First-principles data

Calculations on an In atom (bonded to 5 O and 1 H; to 5 O without the defect; 2.02 Å from the defect) at interstitial H (charge -1; as H on metal; nearest metals In at 1.8 Å, In at 2.0 Å, Ga at 3.1 Å, Ga at 3.5 Å and Ga at 3.7 Å) in amorphous In-Ga oxide (In:Ga = 1:1) with DFT (r2SCAN) (remark: not checked against measurements; a learned potential made the glass; usually not the lowest form at this charge; without the cell's charged background, about 0.2 eV higher per unit of positive charge; with the core hole its sign may differ) yield an In 1s binding energy shift without final-state effects, relative to the In average in the defect-free film of -0.27 eV and an initial-state ΔBE(In 1s) vs. the same atom without the defect of -0.35 eV. Calculations on an O vacancy with added N near the interface of amorphous HfO2 on amorphous In2O3 (0.0 Å into the amorphous HfO2 from interface 1) with TASK (remark: one site in one model; the defect moves or rebonds away from this site; includes a wider rearrangement of the stack; its depth differs with its charge; the same calculation in HSE06 missed its lab check) yield a +5/+4 trap level above the valence band edge of amorphous In2O3 of 0.71 eV. With harmonic transition-state theory on rev-vdW-DF2, we obtain for the reaction MoH2Cp2* → MoH2(Cp)* + (Cp)* on Mo(321) (remark: this method missed its lab check on barriers; an adsorbate's ring lies on the surface, and has nearly left its metal; the saddle has no imaginary mode on a rigid slab; it probably has a faster way to split) a log10 k_fwd (s⁻¹) at 200 °C of 12.4, a log10 k_fwd (s⁻¹) at 300 °C of 12.5 and a log10 k_fwd (s⁻¹) at 400 °C of 12.5. Calculations on an ordered monolayer of the carboxylic acid C13H10O2 (R-COOH → RCOO* + ½ H2, R = biphenyl-4-yl) on pristine Au(111) (surface density 3.92 molecules per nm², 2 in each cell) with optB88-vdW on rev-vdW-DF2 geometries (remark: this kind of calculation missed its lab check; such changes were mostly too negative; noisy by about 0.05 eV; without the herringbone reconstruction) yield a change in work function after coating (Δφ) of -1.09 eV. With HSE06 ΔSCF on r²SCAN+rVV10 geometries, we obtain for a surface Hf atom (bonded to 6 O, and to O of the adsorbate; 1.8 Å below the adsorbate-free surface's top heavy atom) beside intact adsorbed COS on hydroxylated m-HfO2(-111) with terminal and bridging OH coverages of 2.3 and 2.3 nm⁻² (adsorbed at an areal density of 0.76/nm²) (remark: its lab check passed, but had no case like this; at best metastable, as a reacted form is lower; less sure for a transition metal in a compound) a ΔBE(Hf 4f7/2) vs. the substrate peak of 0.31 eV. Calculations on the reaction Co(CH2CHCH2)* + H* → Co* + CH3CHCH2* on Co/Si-terminated CoSi2(110) with RPBE//rev-vdW-DF2 (remark: the saddle is only one stage's, and another may be higher; DFT didn't follow the whole path) yield an activation barrier from reactants adsorbed at infinite separation of 0.53 eV. Calculations on the decomposition of surface-bound CH3CH2I to surface-bound C2H5 and I on Rh(111) with 9.9 coadsorbed F atoms per nm² (A = 1.01 nm²) with rev-vdW-DF2 (remark: this method missed its lab check on clean surfaces' barriers) yield an intrinsic activation energy of the surface step, from the adsorbed reactant of 0.44 eV, a reverse barrier height, E_b,rev, from products at infinite separation on the surface of 0.96 eV and a change in transition-state energy from the clean surface, with both energies relative to the gas of -0.31 eV. Calculations on Co substituting for Al at the Σ3 (111)[1-10] symmetric tilt grain boundary in IrAl with the CsCl structure (one segregated atom for every 0.62 nm² of boundary) with DFT (PBEsol) (remark: not checked against measurements) yield a lowest segregation energy, referenced to a substitutional site in bulk IrAl (negative values favour segregation) of 0.42 eV. Calculations on C* on Al-terminated D023-ZrAl3(110) (A = 1.47 nm²) with rev-vdW-DF2 (remark: the surface itself rearranges; at best metastable in rev-vdW-DF2; lies above a mixture of thinner and denser layers in rev-vdW-DF2; may be far too high, as forms that rebuild the surface were set aside) yield a Φ at 8.2 adsorbates per nm² of 4.03 eV and an adsorbate Bader charge, averaged over the adlayer, at 8.2 adsorbates/nm² of -2.75 e. With RPBE-D3//r²SCAN+rVV10, we obtain for adsorption of ZrCl4 on fluorinated wurtzite ZnO(0001) carrying 5.6 bridging F per square nanometre (coverage 0.92 × 10¹⁴ cm⁻², molecular state) (remark: not checked against measurements; the slab has an unscreened polarization field; at best metastable, as a reacted form is lower in r2SCAN+rVV10; a bond of the surface opens) a binding energy to the surface (negative if bound) of -2.45 eV. With LAK on r²SCAN geometries, we obtain for an O atom (bonded to 4 In; 2.85 Å from the defect) at an O vacancy (charge 0; the missing O was bonded to 3 In and 1 Zn; nearest metals Zn at 1.6 Å, In at 2.0 Å, In at 2.0 Å, In at 2.9 Å and In at 3.1 Å) in amorphous ternary oxide containing indium and zinc in a mole ratio of 1 to 1 (remark: such values missed their lab check; a learned potential made the glass) a ¹⁷O QCC (C_Q) of 1.57 MHz. Calculations on the P-P pair (P_Si–P_Si) in sinoite (Si2N2O) (most favourable atomic arrangement for each defect charge) with hybrid DFT (HSE06) (remark: not checked against measurements) yield a (0/2-) level relative to the valence band maximum of 5.46 eV, a pressure dependence of the (0/-2) level above E_V, d(E_T − E_V)/dP of 40 meV/GPa and a d[E_C − ε(0/-2)]/dP of 18 meV/GPa. Calculations on a single adatom of Ag at a step of type A (square microfacet) on Zr(0001) with transition-state theory on r²SCAN+rVV10 with PBEsol's prefactor (remark: this method missed its lab check on barriers; the slab's magnetism may be an artefact; only a scale, as the barrier is under 3 kT) yield a per-path rate constant for adatom hopping on the terrace at 100 °C of 1.1e+11 s⁻¹, a per-path rate constant for adatom hopping on the terrace at 250 °C of 2.2e+11 s⁻¹ and a per-path rate constant for adatom hopping on the terrace at 400 °C of 3.3e+11 s⁻¹. With r²SCAN+rVV10, we obtain for a Si atom (bonded to 3 C and Cl) of intact adsorbed SiMe3Cl on bare (10-10) face of GaN (adsorbed at an areal density of 1.01/nm²) (remark: at best metastable, as a reacted form is lower) a minimum Si–C bond length of 1.85 Å, a d_max(Si–C) of 1.86 Å, a bond length d(Si-Cl) of 2.16 Å and a vertical distance above the highest heavy atom of the adsorbate-free surface of 3.6 Å. Calculations on Al/Nb(110), single adatom at a close-packed step with RPBE (remark: the slab's magnetism may be an artefact) yield an energy at the lower step edge relative to the terrace of -0.974 eV. With ωB97M-V/SMD//B3LYP-D4, we obtain for the aqueous HF + H3PO4 etch step that breaks the Si-O bond of the SiO2 model cluster Si(OSiH3)(OH)2-OH (with 3 extra water molecules treated explicitly, 1 mol L⁻¹ preassembled etchant, via an associative pathway) (remark: this method missed its lab check; the change with temperature is unreliable) a Gibbs energy of activation at 80 °C taken as the largest increase from the reactants or any preceding minimum of 69.2 kJ mol⁻¹, a decadic logarithm of the Eyring–Polanyi rate per bond in s⁻¹ at 80 °C with the pre-formed etchant complex at 1 mol dm⁻³ of 2.6, a Gibbs energy of activation at 160 °C taken as the largest increase from the reactants or any preceding minimum of 87.8 kJ mol⁻¹ and a decadic logarithm of the Eyring–Polanyi rate per bond in s⁻¹ at 160 °C with the pre-formed etchant complex at 1 mol dm⁻³ of 2.4. With r²SCAN + T-matrix, we obtain for an interstitial Co atom (Co_i) in cubic BP (+1 charge state with 2 unpaired e⁻) (remark: not checked against measurements; leaves out scattering by the defect's spin or reorientation) a frequency of the lowest phonon-scattering resonance, sharp or broad, determined from scattering phase shifts of 5.5 THz. Calculations on hexagonal SiC (4H, P6₃mc) containing 7.6×10²⁰ Tl atoms/cm³ in place of 1.56% of the C atoms (periodic supercell, dopant charge state q = 0, h site next to 4 Si, undoped r2SCAN cell parameters, site point group 3m, SOC not included) with DFT (r2SCAN) (remark: not checked against measurements; another form is close in energy, and other methods may prefer it) yield a calculated energy gap change due to doping, between the band edges of host character of 0.130 eV. Calculations on the reaction SiF4(g) → SiF3* + F* (dissociative adsorption) at the two atoms of one dimer (bare Ge and bare Ge) on Ge(001)-(2×1):H surface, apart from the reacting sites (surface supercell of 2.56 nm²) with HSE06-D3(BJ)//r²SCAN+rVV10 with a ωB97M-V cluster correction (remark: not checked against measurements) yield an E_ads of the unreacted molecule (negative = bound) of -0.30 eV and a reaction energy with the separated reactants as the zero of energy, to the product of -0.71 eV. With DFT (r2SCAN), we obtain for Br at a vacancy trap on the Si sublattice of Mo3 Si1 [Pm-3n, cubic] (Br coordinated by 12 Mo) a shortest bromine-molybdenum distance of 2.79 Å and a distance from Br to the nearest ideal Si lattice site (vacant) of 0.00 Å. With r²SCAN on HSE06 geometries, we obtain for the Mg-Ti pair (Mg_Hf–Ti_Hf) in ordered Hf0.5Zr0.5O2 [Pc, monoclinic] (polar orthorhombic phase, Hf and Zr in alternate (001) planes, charge -1, spin 1/2, about C1 symmetry, nucleus: Hf with 7 O at 2.02 to 2.28 Å, 2.28 Å from the atom with the most spin) (remark: this charge is never the stable one; the isotropic part lacks core polarization) a ¹⁷⁷Hf Fermi contact hyperfine interaction of -15.1 MHz and a ¹⁷⁷Hf dipolar HFC A_dip (A∥ = A_iso + 2A_dip) of -0.73 MHz. With ωB97X-D3(BJ), we obtain for the product complex of the gas-phase ligand exchange WO2Cl2 + Al(N(CH3)2)3 → WO2(N(CH3)2)Cl + Al(N(CH3)2)2Cl (spin multiplicity 1) a W-Cl bond length (bond that breaks during the reaction) of 4.60 Å, a Mayer bond order for the tungsten–chlorine bond that undergoes cleavage in the reaction of 0.00, an Al-N bond length (bond that breaks during the reaction) of 4.42 Å, a Mayer bond order for the aluminum–nitrogen bond that undergoes cleavage in the reaction of 0.00, a W-N bond distance (bond that forms during the reaction) of 1.92 Å and a W–N Mayer BO (bond made in the reaction) of 1.28. Calculations on polar o-ZrO2 co-doped on the cation sublattice with La (6.25%) and Ta (6.25%) (+2% biaxially strained (001) film, disorder represented by a single Zr28La2Ta2O64 SQS, concerted polarization flip via Pbcm as the oxygens pass between cations from one side of their plane to the other) with DFT (r2SCAN) (remark: the same calculation in r2SCAN+rVV10 missed its lab check; real films switch at far lower fields) yield a homogeneous-switching coercive field from the path's steepest slope, forward of 14.6 MV/cm and a backward-switching intrinsic E_c, from the steepest gradient of the energy–polarization path of 14.5 MV/cm. Calculations on dissolved Rh in HfC [Fm-3m] (rich limits set by the pure elements or spontaneous vacancies, ignoring other compounds) with DFT (r2SCAN) (remark: not checked against measurements) yield an equilibrium E_a for interstitial diffusion from the ground-state site, Hf-rich of 5.47 eV and an equilibrium E_a for interstitial diffusion from the ground-state site, C-rich of 6.64 eV.